{"compound": "reaction Al(CH3CH(CH2)CH3)3* → Al(CH3CH(CH2)CH3)2* + CH3CH(CH2)CH3* on Al/Sc-terminated Al3Sc(111) precovered with 2.5 CH3CH(CH2)CH3 per nm²", "system": "periodic surface cell of 2.03 square nanometres", "method": "harmonic transition-state theory on optB88-vdW//rev-vdW-DF2", "remark": "the same calculation in rev-vdW-DF2 missed its lab check on clean surfaces' barriers; may be too fast, as any rise to the separated fragments isn't counted", "log₁₀ of the forward rate constant kf (s⁻¹) at 200 °C": 7.2, "log₁₀ of the forward rate constant kf (s⁻¹) at 300 °C": 7.9, "log₁₀ of the forward rate constant kf (s⁻¹) at 400 °C": 8.4}
{"compound": "Co(CH2CHCH2)(CO)3(ads) → Co(CH2CHCH2)(CO)2(ads) + CO(ads) on CoSi2(111) (Si termination, Cl precoverage 8.1 nm⁻²)", "system": "periodic surface cell of 1.49 square nanometres", "method": "harmonic transition-state theory on optB88-vdW//rev-vdW-DF2", "remark": "the same calculation in rev-vdW-DF2 missed its lab check on clean surfaces' barriers; the surface itself rearranges; the layer rearranges into a higher form than its reference, and a lower one may exist; the barrier may be far too high, as the top wasn't joined to the reactant; no saddle, as the path falls straight to the products; may be too fast, as any rise to the separated fragments isn't counted", "log₁₀ of the forward rate constant kf (s⁻¹) at 200 °C": 7.4, "log₁₀ of the forward rate constant kf (s⁻¹) at 300 °C": 8.1, "log₁₀ of the forward rate constant kf (s⁻¹) at 400 °C": 8.6}
{"compound": "cyclo[CH(SiH3)CHCHCHCH](ads) → cyclo[CH(SiH2)CHCHCHCH](ads) + H(ads) on Ni/Si-terminated NiSi(010), axes ordered b < a < c", "method": "harmonic transition-state theory on rev-vdW-DF2", "remark": "this method missed its lab check on barriers", "log₁₀ of the forward rate constant kf (s⁻¹) at 200 °C": 12.5, "log₁₀ of the forward rate constant kf (s⁻¹) at 300 °C": 12.6, "log₁₀ of the forward rate constant kf (s⁻¹) at 400 °C": 12.7, "log10 kb (s⁻¹ per site, unit coverages) at 300 °C": 8.8, "common logarithm of the reaction probability per molecule striking the surface from the gas at 300 °C": 0.0}
{"compound": "the reaction Ni(CH2CHCH2)(Cp)* → Ni(CH2CHCH)(Cp)* + H* on Al-terminated Ni2Al3(10-11)", "method": "harmonic transition-state theory on optB88-vdW//rev-vdW-DF2", "remark": "the same calculation in rev-vdW-DF2 missed its lab check on barriers; the barrier may be too low, as DFT didn't follow the whole path", "log₁₀ of the forward rate constant kf (s⁻¹) at 200 °C": 7.8, "log₁₀ of the forward rate constant kf (s⁻¹) at 300 °C": 8.7, "log₁₀ of the forward rate constant kf (s⁻¹) at 400 °C": 9.4, "log10 kb (s⁻¹ per site, unit coverages) at 300 °C": -13.7, "common logarithm of the reaction probability per molecule striking the surface from the gas at 300 °C": 0.0}
{"compound": "C2H4(ads) → CH2CH(ads) + H(ads) on Al/Cu-terminated θ-CuAl2(101)", "method": "harmonic transition-state theory on optB88-vdW//rev-vdW-DF2", "remark": "the same calculation in rev-vdW-DF2 missed its lab check on barriers", "log₁₀ of the forward rate constant kf (s⁻¹) at 200 °C": 0.8, "log₁₀ of the forward rate constant kf (s⁻¹) at 300 °C": 2.9, "log₁₀ of the forward rate constant kf (s⁻¹) at 400 °C": 4.4, "log10 kb (s⁻¹ per site, unit coverages) at 300 °C": 2.3, "common logarithm of the reaction probability per molecule striking the surface from the gas at 300 °C": -8.9}
{"compound": "the reaction MoF5* → MoF4* + F* on Mo(110) precovered with 10.7 F per nm²", "system": "1.12 nm² cell", "method": "harmonic transition-state theory on rev-vdW-DF2", "remark": "this method missed its lab check on clean surfaces' barriers; the layer rearranges into a higher form than its reference, and a lower one may exist; an adsorbed state may be short-lived; it may split as it lands; the layer has a lower arrangement that the search missed; may be too fast, as any rise to the separated fragments isn't counted", "log₁₀ of the forward rate constant kf (s⁻¹) at 200 °C": 10.0, "log₁₀ of the forward rate constant kf (s⁻¹) at 300 °C": 10.4, "log₁₀ of the forward rate constant kf (s⁻¹) at 400 °C": 10.7}
{"compound": "Si(CH3)3(OH)* → Si(CH3)2(OH)* + CH3* on W(110)", "method": "harmonic transition-state theory on RPBE//rev-vdW-DF2", "log₁₀ of the forward rate constant kf (s⁻¹) at 200 °C": -0.6, "log₁₀ of the forward rate constant kf (s⁻¹) at 300 °C": 1.6, "log₁₀ of the forward rate constant kf (s⁻¹) at 400 °C": 3.1, "log10 kb (s⁻¹ per site, unit coverages) at 300 °C": -1.9, "common logarithm of the reaction probability per molecule striking the surface from the gas at 300 °C": -14.3}
{"compound": "Hf(NH3)I(ads) → Hf(NH3)(ads) + I(ads) on HfN(100) with mixed Hf/N termination", "method": "harmonic transition-state theory on r2SCAN+rVV10//rev-vdW-DF2", "remark": "the same calculation in rev-vdW-DF2 missed its lab check on barriers", "log₁₀ of the forward rate constant kf (s⁻¹) at 200 °C": 7.9, "log₁₀ of the forward rate constant kf (s⁻¹) at 300 °C": 8.9, "log₁₀ of the forward rate constant kf (s⁻¹) at 400 °C": 9.6}
{"compound": "SiH4* → SiH3* + H*, Rh(111), 2.5 Me-amd nm⁻² precoverage", "system": "1.57 nm² cell, Me-amd: N,N'-dimethylacetamidinate", "method": "harmonic transition-state theory on optB88-vdW//rev-vdW-DF2", "remark": "the same calculation in rev-vdW-DF2 missed its lab check on clean surfaces' barriers; it may split as it lands; the path may rise further; only an estimate, as no saddle converged", "log₁₀ of the forward rate constant kf (s⁻¹) at 200 °C": 10.6, "log₁₀ of the forward rate constant kf (s⁻¹) at 300 °C": 10.8, "log₁₀ of the forward rate constant kf (s⁻¹) at 400 °C": 10.9}
{"compound": "reaction Pt(CH2CHCH2)2* → Pt(CH2CHCH2)* + CH2CHCH2* on Si-terminated PtSi(011) (axes b < a < c) precovered with 3.8 CH2CHCH2 per nm²", "system": "periodic surface cell of 1.58 square nanometres", "method": "harmonic transition-state theory on RPBE//rev-vdW-DF2", "remark": "the layer rearranges into a higher form than its reference, and a lower one may exist; no saddle, and the path may rise further; may be too fast, as any rise to the separated fragments isn't counted", "log₁₀ of the forward rate constant kf (s⁻¹) at 200 °C": 10.9, "log₁₀ of the forward rate constant kf (s⁻¹) at 300 °C": 11.4, "log₁₀ of the forward rate constant kf (s⁻¹) at 400 °C": 11.7}
{"compound": "reaction Ru(EtCp)(dmpd)* → Ru(CH3C(CH2)CHC(CH2)CH2)(EtCp)* + H* on Ru(10-15) precovered with 1.2 (EtCp) per nm²", "system": "1.69 nm² cell, dmpd: 2,4-dimethylpentadienyl", "method": "harmonic transition-state theory on optB88-vdW//rev-vdW-DF2", "remark": "the same calculation in rev-vdW-DF2 missed its lab check on clean surfaces' barriers; may be too fast, as any rise to the separated fragments isn't counted", "log₁₀ of the forward rate constant kf (s⁻¹) at 200 °C": 5.6, "log₁₀ of the forward rate constant kf (s⁻¹) at 300 °C": 6.9, "log₁₀ of the forward rate constant kf (s⁻¹) at 400 °C": 7.8, "log10 of the reactive uptake coefficient at 300 °C, excluding site blocking by the layer": 0.0}
{"compound": "scission of a ring bond in cyclo[C(CH3)(NCH3)N(CH3)Si]*, yielding SiC(CH3)(NCH3)2*, on Ni(111)", "method": "harmonic transition-state theory on optB88-vdW//rev-vdW-DF2", "remark": "the same calculation in rev-vdW-DF2 missed its lab check on barriers; a bond is so stretched that an adsorbate may be little more than its pieces; probably too high; only an estimate, as no saddle converged; further bonds break past the saddle", "log₁₀ of the forward rate constant kf (s⁻¹) at 200 °C": 0.1, "log₁₀ of the forward rate constant kf (s⁻¹) at 300 °C": 2.3, "log₁₀ of the forward rate constant kf (s⁻¹) at 400 °C": 3.9}
{"compound": "SiHI2(ads) → SiHI(ads) + I(ads) over Si-precovered (14.4 per nm²) Ru/Si-terminated RuSi(110) of the CsCl type", "system": "periodic surface cell of 0.97 square nanometres", "method": "harmonic transition-state theory on r2SCAN+rVV10//rev-vdW-DF2", "remark": "the same calculation in rev-vdW-DF2 missed its lab check on clean surfaces' barriers", "log₁₀ of the forward rate constant kf (s⁻¹) at 200 °C": 9.6, "log₁₀ of the forward rate constant kf (s⁻¹) at 300 °C": 10.1, "log₁₀ of the forward rate constant kf (s⁻¹) at 400 °C": 10.5}
{"compound": "the reaction ZnI* + H* → Zn* + HI* on Cu(111)", "method": "harmonic transition-state theory on r2SCAN+rVV10//rev-vdW-DF2", "remark": "the same calculation in rev-vdW-DF2 missed its lab check on barriers; an adsorbate has partly split; only an estimate, as no saddle converged", "log10 of the forward rate constant in site⁻¹ s⁻¹ at 200 °C and unit coverages": -5.5, "log10 of the forward rate constant in site⁻¹ s⁻¹ at 300 °C and unit coverages": -2.0, "log10 of the forward rate constant in site⁻¹ s⁻¹ at 400 °C and unit coverages": 0.4}
{"compound": "the reaction SiHCl3* → SiCl3* + H* on Si-terminated Mo3Si(110) precovered with 16.3 O per nm²", "system": "1.35 nm² cell", "method": "harmonic transition-state theory on RPBE//rev-vdW-DF2", "remark": "the surface itself rearranges; the layer rearranges into a lower form than its reference; counts from the reactant's rearranged layer; the top may be too high, as its layer is in a higher form than the reactant's; the search may have missed a lower arrangement of the layer; may include a further rebuilding of the surface; only an estimate, as no saddle converged; may be too fast, as any rise to the separated fragments isn't counted; the reactant is unbound in this method, so this means little", "log₁₀ of the forward rate constant kf (s⁻¹) at 200 °C": -3.1, "log₁₀ of the forward rate constant kf (s⁻¹) at 300 °C": -0.4, "log₁₀ of the forward rate constant kf (s⁻¹) at 400 °C": 1.5}
{"compound": "SiF3CH3* → CH3* + SiF3* on Si/Ti-terminated Ti5Si3(0001)", "method": "harmonic transition-state theory on optB88-vdW//rev-vdW-DF2", "remark": "the same calculation in rev-vdW-DF2 missed its lab check on barriers; the program warned about an electronic state", "log₁₀ of the forward rate constant kf (s⁻¹) at 200 °C": 3.2, "log₁₀ of the forward rate constant kf (s⁻¹) at 300 °C": 4.9, "log₁₀ of the forward rate constant kf (s⁻¹) at 400 °C": 6.1, "log10 kb (s⁻¹ per site, unit coverages) at 300 °C": -3.1, "common logarithm of the reaction probability per molecule striking the surface from the gas at 300 °C": -0.4}
{"compound": "decomposition of adsorbed Ir(CH2CHCH2)(CO)3 to adsorbed Ir(CO)3 and CH2CHCH2 over the iridium (111) surface with 3.1 preadsorbed CH2CHCH2 per square nanometer", "system": "periodic surface cell of 1.61 square nanometres", "method": "harmonic transition-state theory on r2SCAN+rVV10//rev-vdW-DF2", "remark": "the same calculation in rev-vdW-DF2 missed its lab check on clean surfaces' barriers; a bond is so stretched that an adsorbate may be little more than its pieces; a ligand is bound by another atom than usual; the barrier may be far too high, as the path may not begin at the reactant's lowest pose; may be too fast, as any rise to the separated fragments isn't counted", "log₁₀ of the forward rate constant kf (s⁻¹) at 200 °C": 4.9, "log₁₀ of the forward rate constant kf (s⁻¹) at 300 °C": 6.5, "log₁₀ of the forward rate constant kf (s⁻¹) at 400 °C": 7.6}
{"compound": "H2O2* → 2 OH* on Pt(111)", "method": "harmonic transition-state theory on RPBE//rev-vdW-DF2", "log₁₀ of the forward rate constant kf (s⁻¹) at 200 °C": 9.3, "log₁₀ of the forward rate constant kf (s⁻¹) at 300 °C": 9.9, "log₁₀ of the forward rate constant kf (s⁻¹) at 400 °C": 10.3, "log10 kb (s⁻¹ per site, unit coverages) at 300 °C": 0.1, "common logarithm of the reaction probability per molecule striking the surface from the gas at 300 °C": -6.3}
{"compound": "elementary step H2* → 2 H* on the Si-terminated (112) surface of tetragonal WSi2 bearing 9.6 preadsorbed N per nm²", "system": "periodic surface cell of 1.24 square nanometres", "method": "harmonic transition-state theory on rev-vdW-DF2", "remark": "this method missed its lab check on clean surfaces' barriers; the surface itself rearranges; the layer rearranges into a lower form than its reference; the layer has a lower arrangement that the search missed; counts from the reactant's rearranged layer; the top may be too high, as its layer is in a higher form than the reactant's; may include a further rebuilding of the surface", "log₁₀ of the forward rate constant kf (s⁻¹) at 200 °C": -1.4, "log₁₀ of the forward rate constant kf (s⁻¹) at 300 °C": 0.7, "log₁₀ of the forward rate constant kf (s⁻¹) at 400 °C": 2.1}
{"compound": "the reaction SiH3CH3* → CH3* + SiH3* on Si-terminated tetragonal MoSi2(112) precovered with 12.1 O per nm²", "system": "1.24 nm² cell", "method": "harmonic transition-state theory on r2SCAN+rVV10//rev-vdW-DF2", "remark": "the same calculation in rev-vdW-DF2 missed its lab check on clean surfaces' barriers; the surface itself rearranges; the layer has a lower arrangement that the search missed; may include a further rebuilding of the surface; only an estimate, as no saddle converged", "log₁₀ of the forward rate constant kf (s⁻¹) at 200 °C": -0.8, "log₁₀ of the forward rate constant kf (s⁻¹) at 300 °C": 1.2, "log₁₀ of the forward rate constant kf (s⁻¹) at 400 °C": 2.5}
{"compound": "reaction TaH3(NH3)Cp2* → TaH2(NH3)Cp2* + H* on N-terminated ε-TaN(10-11)", "method": "harmonic transition-state theory on RPBE//rev-vdW-DF2", "remark": "an adsorbate's ring lies on the surface, and has nearly left its metal; a lower path, on which other bonds change too, may exist", "log₁₀ of the forward rate constant kf (s⁻¹) at 200 °C": 9.6, "log₁₀ of the forward rate constant kf (s⁻¹) at 300 °C": 10.3, "log₁₀ of the forward rate constant kf (s⁻¹) at 400 °C": 10.7, "log10 kb (s⁻¹ per site, unit coverages) at 300 °C": -2.8}
{"compound": "surface step Ni(PF3)4(ads) → Ni(PF3)3(ads) + PF3(ads) on Al/Ni-terminated NiAl(110) with a preadsorbed CH3CH(CH2)CH3 coverage of 1.8 nm⁻²", "system": "periodic surface cell of 1.64 square nanometres", "method": "harmonic transition-state theory on rev-vdW-DF2", "remark": "this method missed its lab check on clean surfaces' barriers; only an estimate, as no saddle converged; may be too fast, as any rise to the separated fragments isn't counted", "log₁₀ of the forward rate constant kf (s⁻¹) at 200 °C": -1.9, "log₁₀ of the forward rate constant kf (s⁻¹) at 300 °C": 0.7, "log₁₀ of the forward rate constant kf (s⁻¹) at 400 °C": 2.6, "log10 of the reactive uptake coefficient at 300 °C, excluding site blocking by the layer": -11.3}
{"compound": "the reaction SiHI2* → SiI2* + H* on Si/Ti-terminated C54-TiSi2(131) (axes a < b < c)", "method": "harmonic transition-state theory on RPBE//rev-vdW-DF2", "remark": "a lower path, on which other bonds change too, may exist", "log₁₀ of the forward rate constant kf (s⁻¹) at 200 °C": 2.8, "log₁₀ of the forward rate constant kf (s⁻¹) at 300 °C": 4.6, "log₁₀ of the forward rate constant kf (s⁻¹) at 400 °C": 6.0, "log10 kb (s⁻¹ per site, unit coverages) at 300 °C": 7.6}
{"compound": "SiH2I2* → SiHI2* + H* over Si-terminated NbSi2(10-12) in the presence of 7.8 CH3 per nm²", "system": "periodic surface cell of 1.53 square nanometres", "method": "harmonic transition-state theory on RPBE//rev-vdW-DF2", "remark": "the surface itself rearranges; an adsorbed state may be short-lived; it may split as it lands; the layer rearranges into a higher form than its reference, and a lower one may exist; may include a further rebuilding of the surface; the reactant is unbound in this method, so this means little", "log₁₀ of the forward rate constant kf (s⁻¹) at 200 °C": -10.2, "log₁₀ of the forward rate constant kf (s⁻¹) at 300 °C": -6.3, "log₁₀ of the forward rate constant kf (s⁻¹) at 400 °C": -3.5}
{"compound": "reaction H2O* + O* → 2 OH* on Si-terminated HfSi(210) (axes b < c < a)", "method": "harmonic transition-state theory on optB88-vdW//rev-vdW-DF2", "remark": "the same calculation in rev-vdW-DF2 missed its lab check on barriers", "log10 of the forward rate constant in site⁻¹ s⁻¹ at 200 °C and unit coverages": 8.3, "log10 of the forward rate constant in site⁻¹ s⁻¹ at 300 °C and unit coverages": 8.9, "log10 of the forward rate constant in site⁻¹ s⁻¹ at 400 °C and unit coverages": 9.4, "log10 kb (s⁻¹ per site, unit coverages) at 300 °C": 8.2}
{"compound": "reaction HI* → H* + I* on Al-terminated γ-TiAl(110) precovered with 7.3 I per nm²", "system": "periodic surface cell of 1.37 square nanometres", "method": "harmonic transition-state theory on optB88-vdW//rev-vdW-DF2", "remark": "the same calculation in rev-vdW-DF2 missed its lab check on clean surfaces' barriers; the surface itself rearranges; the layer rearranges into a lower form than its reference; the layer has a lower arrangement that the search missed; counts from the reactant's rearranged layer; the search may have missed a lower arrangement of the layer; may include a further rebuilding of the surface", "log₁₀ of the forward rate constant kf (s⁻¹) at 200 °C": 8.0, "log₁₀ of the forward rate constant kf (s⁻¹) at 300 °C": 8.8, "log₁₀ of the forward rate constant kf (s⁻¹) at 400 °C": 9.4}
{"compound": "reaction AlH3(N(CH3)3)* → AlH3* + N(CH3)3* on Al/Ir-terminated IrAl(110) precovered with 15.6 Ir per nm²", "system": "periodic surface cell of 1.02 square nanometres", "method": "harmonic transition-state theory on r2SCAN+rVV10//rev-vdW-DF2", "remark": "the same calculation in rev-vdW-DF2 missed its lab check on clean surfaces' barriers; a bond is so stretched that an adsorbate may be little more than its pieces; an adsorbed state may be short-lived; it may split as it lands; no saddle, and the path may rise further; may be too fast, as any rise to the separated fragments isn't counted", "log₁₀ of the forward rate constant kf (s⁻¹) at 200 °C": -8.9, "log₁₀ of the forward rate constant kf (s⁻¹) at 300 °C": -4.9, "log₁₀ of the forward rate constant kf (s⁻¹) at 400 °C": -2.1}
{"compound": "reaction ZrBr4* + AlI2* → AlBrI2* + ZrBr3* on D0₂₃-structured ZrAl3(110) with Al termination", "method": "harmonic transition-state theory on rev-vdW-DF2", "remark": "this method missed its lab check on barriers; further bonds break past the saddle", "log10 of the forward rate constant in site⁻¹ s⁻¹ at 200 °C and unit coverages": 5.3, "log10 of the forward rate constant in site⁻¹ s⁻¹ at 300 °C and unit coverages": 6.6, "log10 of the forward rate constant in site⁻¹ s⁻¹ at 400 °C and unit coverages": 7.5, "log10 kb (s⁻¹ per site, unit coverages) at 300 °C": 10.1}
{"compound": "the reaction Al(CH3)2Cl* + CuI* → Al(CH3)2ClI* + Cu* on Al/Cu-terminated η2-CuAl(001) (axes b < c < a)", "method": "harmonic transition-state theory on optB88-vdW//rev-vdW-DF2", "remark": "the same calculation in rev-vdW-DF2 missed its lab check on barriers; no saddle was found on the path; further bonds break past the saddle", "log10 of the forward rate constant in site⁻¹ s⁻¹ at 200 °C and unit coverages": 5.0, "log10 of the forward rate constant in site⁻¹ s⁻¹ at 300 °C and unit coverages": 6.7, "log10 of the forward rate constant in site⁻¹ s⁻¹ at 400 °C and unit coverages": 7.9, "log10 kb (s⁻¹ per site, unit coverages) at 300 °C": 10.9}
{"compound": "the reaction C2H2* → 2 CH* on Al/Co-terminated CoAl(110) precovered with 4.4 CO per nm²", "system": "0.91 nm² cell", "method": "harmonic transition-state theory on optB88-vdW//rev-vdW-DF2", "remark": "the same calculation in rev-vdW-DF2 missed its lab check on clean surfaces' barriers", "log₁₀ of the forward rate constant kf (s⁻¹) at 200 °C": -5.1, "log₁₀ of the forward rate constant kf (s⁻¹) at 300 °C": -1.9, "log₁₀ of the forward rate constant kf (s⁻¹) at 400 °C": 0.4, "log10 kb (s⁻¹ per site, unit coverages) at 300 °C": 3.7}